Calculated properties

Compound, Space group, System, Functional, Result
wurtzite AlN, P6₃mc, "Co at the Al position, defect charge 0, total spin 2, approximate point group Cs", r2SCAN on HSE06 geometries, combined contribution of all aluminum atoms to the net spin magnetisation 0.12 electrons; combined contribution of all cobalt atoms to the net spin magnetisation 2.90 electrons; combined contribution of all nitrogen atoms to the net spin magnetisation 0.99 electrons
sapphire (Al₂O₃), -, "Au at the Al position, q = 0, S = 1, approximate C3 symmetry", r2SCAN on HSE06 geometries, combined contribution of all aluminum atoms to the net spin magnetisation 0.00 electrons; combined contribution of all gold atoms to the net spin magnetisation 0.93 electrons; combined contribution of all oxygen atoms to the net spin magnetisation 1.07 electrons